In-Zn-O in the amorphous phase (In:Zn at. ratio 1:5), O atom (of a hydroxyl; neighbours Zn at 2.02 Å (which has 4 O), Zn at 2.04 Å (4 O), Zn at 2.20 Å (5 O); H at 0.972 Å; 0.97 Å from the defect) at interstitial H (charge +1; as a hydroxyl; nearest metals Zn at 2.4 Å, Zn at 2.4 Å, Zn at 2.6 Å, Zn at 2.7 Å and Zn at 2.7 Å), 1 eV smearing, energy calibration from the experimental ZnO peak position
functional: LAK with a full core hole on r²SCAN geometries
remark: such values missed their lab check; a learned potential made the glass
oxygen K-edge photoabsorption onset (defined by σ reaching 0.25 Mb): 533.63 eV
O K-edge absorption centroid position in the 528–548 eV window: 539.11 eV
energy of the absorption maximum in the single-peaked O K-edge spectrum: 536.3 eV

Ge(C3H4O3)(OH)4²⁻ ion in water solution, octahedral, singlet, ligand bound by 1 alcohol O and 1 carboxyl O; ligand, in any protonation state: L-lactate
functional: ωB97M-V/SMD//B3LYP-D4 with no outer waters
HOMO level: -9.365 eV
LUMO energy level (E_LUMO, potentially a diffuse state): 0.907 eV
continuum solvation energy: -858.0 kJ mol⁻¹
dipole moment relative to the centre of mass: 5.07 D

CuAu-I ordered InGaAs2 in P-4m2, Pd on Ga's site, an ordered alloy, in its lowest form at each charge
functional: HSE06 hybrid DFT
remark: the spin is unsure; not checked against measurements
P_min (q = 0), lowest principal value of the elastic dipole tensor P_ij (P > 0 for expansion): -6.2 eV
P_2 (q = 0), elastic dipole tensor eigenvalue with P_1 ≤ P_2 ≤ P_3 (positive for expansion): -2.4 eV
P_1 in the 0 charge state (elastic dipole principal values ordered P_1 ≥ P_2 ≥ P_3, positive for dilatation of the crystal): 4.6 eV

additional iridium atom in the amorphous CaMgSi2O6 matrix, E_F = E_g/2 above the VBM
functional: DD-PBE0 on r²SCAN geometries
remark: not checked against measurements; a learned potential made the glass
charge state with the lowest formation energy: 2 e